Calculations on CH₃CH₂I* → C₂H₅* + I* on Mo(110) precovered with 10.7 O/nm² (1.12 nm² of surface per periodic cell) with harmonic transition-state theory on RPBE//rev-vdW-DF2 (remark: the layer has a lower arrangement that the search missed; the barrier may be too high, as the path starts above the reactants' lowest state; the layer rearranges into a higher form than its reference, and a lower one may exist; any barrier to entering the layer is left out) yield a log10 of the reactive sticking probability at 300 °C, assuming no blocking by the layer of -11.7. Calculations on the reaction Rh(Me-amd)(CO)2* → Rh(Me-amd)(CO)* + CO* on Rh(111) precovered with 11.4 Al per nm² (1.57 nm² cell, Me-amd: N,N'-dimethylacetamidinate) with harmonic transition-state theory on r2SCAN+rVV10//rev-vdW-DF2 (remark: the same calculation in rev-vdW-DF2 missed its lab check on clean surfaces' barriers; the layer has a lower arrangement that the search missed; the barrier may be far too high, as the path may not begin at the reactant's lowest pose; the surface itself rearranges; the search may have missed a lower arrangement of the layer; only an estimate, as no saddle converged; the slab's lower magnetic state isn't used; may be too fast, as any rise to the separated fragments isn't counted) yield a log10 of the reactive sticking coefficient at 300 °C of 0.0. With harmonic transition-state theory on rev-vdW-DF2, we obtain for Ru(acac)2(CO)₂* → Ru(CH₃C(O)CHC(CH₂)O)(acac)(CO)₂* + H* on Ru(0001) with 4.4 C₂H₅ nm⁻² preadsorbed (1.59 nm² cell, acac: acetylacetonate) (remark: this method missed its lab check on clean surfaces' barriers; the layer rearranges into a higher form than its reference, and a lower one may exist; the search may have missed a lower arrangement of the layer; any barrier to entering the layer is left out; may be too fast, as any rise to the separated fragments isn't counted) a log10 of the reactive sticking probability at 300 °C, assuming no blocking by the layer of 0.0. With harmonic transition-state theory on rev-vdW-DF2, we obtain for the reaction Ir(hfac)(CO)2* → Ir(CO)2* + hfac* on Ir(211) precovered with 7.7 CO per nm² (1.82 nm² cell, hfac: hexafluoroacetylacetonate) (remark: this method missed its lab check on clean surfaces' barriers; only an estimate, as no saddle converged; may be too fast, as any rise to the separated fragments isn't counted) a log10 of the reactive sticking probability at 300 °C, assuming no blocking by the layer of 0.0.